Computed values

## B4 Mn3 (Immm)
r2SCAN results
mean on site force constant (Mn): 236 N/m
mean on site force constant (B): 250 N/m

## Mg5Pd10Si16 (F-43m)
r2SCAN results
mean on site force constant (Mg): 52 N/m
mean on site force constant (Pd): 158 N/m
mean on site force constant (Si): 164 N/m

## B3 Be4 Cs1 O9 (Pnma)
r2SCAN results
mean on site force constant (Cs): 41 N/m
mean on site force constant (Be): 274 N/m
mean on site force constant (B): 663 N/m
mean on site force constant (O): 399 N/m

## Ba1 O8 P2 Rh1 (C2/m)
r2SCAN results
mean on site force constant (Ba): 75 N/m
mean on site force constant (Rh): 616 N/m
mean on site force constant (P): 860 N/m
mean on site force constant (O): 324 N/m

## scheelite-type SrMoO$_{4}$ (I4$_{1}$/a)
r2SCAN results
mean on site force constant (Sr): 107 N/m
mean on site force constant (Mo): 938 N/m
mean on site force constant (O): 248 N/m

## BaIn2P2 (P63/mmc)
r2SCAN+rVV10 results
mean on site force constant (Ba): 76 N/m
mean on site force constant (In): 110 N/m
mean on site force constant (P): 119 N/m

## Cd1 Li2 O4 Si1 (Pnma)
r2SCAN results
mean on site force constant (Li): 82 N/m
mean on site force constant (Cd): 158 N/m
mean on site force constant (Si): 715 N/m
mean on site force constant (O): 276 N/m

## NiV2O6 (C2/c)
r2SCAN+U results
mean on site force constant (Ni): 162 N/m
mean on site force constant (V): 755 N/m
mean on site force constant (O): 258 N/m

## Bi1 Cu2 In1 Se4 (I$\bar{4}$2m)
r2SCAN+rVV10 results
mean on site force constant (Bi): 109 N/m
mean on site force constant (Cu): 55 N/m
mean on site force constant (In): 131 N/m
mean on site force constant (Se): 109 N/m

## Co4 Cu1 In1 Se8 (F$\bar{4}$3m)
r2SCAN results
mean on site force constant (Cu): 54 N/m
mean on site force constant (Co): 214 N/m
mean on site force constant (In): 163 N/m
mean on site force constant (Se): 165 N/m

## Si3 Ti5 (I4/mcm)
r2SCAN results
mean on site force constant (Ti): 163 N/m
mean on site force constant (Si): 183 N/m

## Ag2 La1 O4 (C2/c)
r2SCAN results
mean on site force constant (Ag): 283 N/m
mean on site force constant (La): 151 N/m
mean on site force constant (O): 149 N/m

## Mn6 Sn6 Zr1 (P6/mmm)
r2SCAN results
mean on site force constant (Zr): 87 N/m
mean on site force constant (Mn): 101 N/m
mean on site force constant (Sn): 106 N/m

## rhombohedral LaOF (R$\bar{3}$m)
r2SCAN results
mean on site force constant (La): 207 N/m
mean on site force constant (O): 133 N/m
mean on site force constant (F): 75 N/m

## Ag1 Au1 K2 Te2 (P$\bar{6}$m2)
r2SCAN+rVV10 results
mean on site force constant (K): 29 N/m
mean on site force constant (Ag): 60 N/m
mean on site force constant (Au): 53 N/m
mean on site force constant (Te): 90 N/m

## wurtzite CoO (P63mc)
r2SCAN+U results
mean on site force constant (Co): 188 N/m
mean on site force constant (O): 199 N/m